First-principles data

Compound  System  Method  Remark  Initial-state O 1s binding energy relative to the average for oxygen in the defect-free film [eV]  Initial-state O 1s core-level binding energy shift relative to the same atom in the defect-free structure [eV]
InGaZnO₄ (amorphous)  O atom (of a hydroxyl; neighbours Ga at 1.95 Å (which has 5 O), Zn at 2.03 Å (5 O), In at 2.26 Å (5 O); H at 1.009 Å; 1.01 Å from the defect) at an O vacancy holding two H (charge +2; as one H on metal and a hydroxyl; the missing O was bonded to 2 In, 1 Ga and 1 Zn; nearest metals Ga at 2.0 Å, In at 2.2 Å, Zn at 2.5 Å, In at 2.5 Å and Zn at 3.2 Å)  DFT (r2SCAN)  not checked against measurements; a learned potential made the glass; without the cell's charged background, about 0.2 eV higher per unit of positive charge; with the core hole its sign may differ  0.67  1.40